Relaxed structures from a DFT study of B on N's site next to a vacancy of N in BN (P63/mmc); at the measured lattice

They can include metastable forms, forms that only their symmetry keeps from distorting, and reference structures, such as a clean host or a free molecule. Many lattices were held, and may come from another functional. Learned potentials proposed many of the starting structures, and made any amorphous part.

A supercell with the defect (85 B and 82 N atoms, charge +1), relaxed in r2SCAN:
167
Lattice="-8.764 6.5056 -6.661 -8.764 6.5056 6.661 8.764 6.5056 -6.661" pbc="T T T"
B -0.08 11.435 -11.656
B -1.366 12.382 -11.666
N -1.3 13.792 -11.661
B -1.251 9.396 -8.369
B 1.256 9.396 -8.365
N -2.502 10.121 -8.375
N 0.002 10.12 -8.389
N 2.505 10.12 -8.354
B -2.502 11.567 -8.355
B 0.003 11.568 -8.366
N -1.25 12.289 -8.364
B -6.26 9.397 -8.325
B -3.756 9.396 -8.347
B 3.759 9.398 -8.339
N -5.006 10.12 -8.341
B -5.007 11.566 -8.332
N -6.258 12.289 -8.322
N -3.754 12.289 -8.344
B -6.257 13.734 -8.312
B -3.754 13.736 -8.33
B -1.25 13.737 -8.345
N -5.006 14.458 -8.316
N -2.502 14.458 -8.336
B -5.005 15.904 -8.311
N -6.259 16.626 -8.295
N -6.209 5.045 -4.99
N -3.729 5.057 -4.994
N -1.242 5.072 -4.994
N 1.243 5.086 -4.994
N 3.716 5.098 -4.996
N 6.173 5.133 -5.005
B -7.436 5.772 -4.989
B -4.967 5.778 -4.992
B -2.487 5.79 -4.994
B -0.004 5.808 -4.994
B 2.47 5.827 -4.995
B 4.918 5.86 -5
N -7.491 7.22 -4.992
N -4.988 7.223 -4.993
N -2.489 7.235 -4.995
N 0.003 7.252 -4.994
N 2.492 7.27 -4.994
N 4.975 7.286 -4.998
B -8.759 7.948 -4.995
B -6.238 7.947 -4.993
B -3.738 7.952 -4.994
B -1.245 7.969 -4.995
B 1.245 7.989 -4.994
B 3.731 8.013 -4.995
B 6.226 8.016 -4.998
N -8.755 9.392 -4.994
N -6.237 9.388 -4.994
N -3.733 9.395 -4.995
N -1.237 9.414 -4.995
N 1.26 9.433 -4.994
N 3.758 9.453 -4.994
B -10.007 10.13 -4.994
B -7.491 10.101 -4.994
B -4.983 10.107 -4.994
B -2.487 10.129 -4.995
B 0.01 10.147 -4.994
B 2.507 10.166 -4.993
N -7.485 11.542 -4.994
N -4.975 11.548 -4.995
N -9.997 11.575 -4.994
N -2.481 11.574 -4.995
N 0.02 11.592 -4.994
B -6.224 12.25 -4.994
B -8.735 12.256 -4.994
B -3.731 12.287 -4.995
B -1.233 12.306 -4.994
N -8.719 13.696 -4.994
N -6.212 13.689 -4.994
N -3.73 13.733 -4.995
N -1.23 13.75 -4.995
B -7.45 14.369 -4.994
B -4.979 14.444 -4.994
B -9.901 14.504 -4.994
B -2.483 14.465 -4.994
N -7.541 15.807 -4.993
N -5.015 15.892 -4.993
B -8.903 16.27 -4.992
B -6.273 16.608 -4.992
B -2.502 2.893 -1.661
B 0.002 2.892 -1.655
N -3.754 3.615 -1.668
N -1.25 3.615 -1.656
N 1.254 3.615 -1.66
B -6.258 5.06 -1.685
B -3.754 5.06 -1.665
B -1.25 5.06 -1.656
B 1.254 5.06 -1.657
N -7.51 5.784 -1.691
N -5.006 5.783 -1.669
N -2.502 5.784 -1.654
N 0.002 5.784 -1.65
B -7.51 7.23 -1.68
B -5.007 7.228 -1.662
N -8.762 7.952 -1.681
N -6.258 7.952 -1.665
B -11.266 9.398 -1.667
B -8.762 9.398 -1.673
B -6.259 9.397 -1.663
N -12.518 10.121 -1.659
N -10.014 10.121 -1.672
N -7.51 10.12 -1.668
B -12.518 11.566 -1.661
B -10.014 11.566 -1.672
B -7.51 11.566 -1.671
B -5.007 11.566 -1.657
N -13.771 12.289 -1.657
N -11.266 12.289 -1.673
N -8.762 12.289 -1.677
N -6.258 12.289 -1.667
B -13.771 13.734 -1.664
B -11.267 13.733 -1.681
B -8.761 13.733 -1.687
B -6.257 13.734 -1.677
B -3.754 13.736 -1.66
N -15.022 14.458 -1.661
N -12.518 14.458 -1.684
N -10.014 14.457 -1.697
N -7.51 14.458 -1.695
N -5.006 14.458 -1.673
N -2.502 14.458 -1.654
B -2.502 7.227 -1.646
B 0.003 7.228 -1.641
N -3.754 7.952 -1.643
N -1.25 7.952 -1.631
N 1.254 7.952 -1.633
B -3.756 9.396 -1.642
B -1.251 9.396 -1.62
B 1.256 9.396 -1.624
N -5.006 10.12 -1.648
N -2.502 10.12 -1.614
N 0.002 10.12 -1.6
B -15.022 11.566 -1.642
B -2.502 11.567 -1.634
B 0.003 11.568 -1.623
N -3.754 12.289 -1.646
N -1.25 12.289 -1.626
B -1.25 13.737 -1.645
N -2.513 2.941 1.666
B -3.752 3.674 1.667
N -6.239 5.104 1.668
N -3.726 5.123 1.668
B -7.494 5.815 1.667
B -4.985 5.825 1.668
B -2.458 5.831 1.667
N -7.487 7.259 1.667
N -4.969 7.273 1.668
N -2.423 7.311 1.667
B -8.747 7.973 1.667
B -6.239 7.982 1.668
B -3.713 7.972 1.667
N -11.26 9.403 1.667
N -8.755 9.416 1.667
N -6.252 9.427 1.667
N -3.736 9.428 1.666
B -12.515 10.119 1.667
B -10.011 10.134 1.667
B -7.515 10.148 1.667
B -5.033 10.166 1.666
B -2.645 10.261 1.661
N -7.51 5.784 5.025
B -7.51 7.23 5.013
N -8.762 7.952 5.014
